Simulation summary

r²SCAN+U predicts that rhombohedral Ba2GaWO6 [R-3m, No. 166] has a conduction-band effective mass of 11.00 m₀.